Computed values

Crystal, Symmetry, Theory, Density of states at the Fermi level with spin-orbit coupling [per eV per atom]
Au₄AgNb, "P4/mmm, No. 123", DFT (r2SCAN), 0.46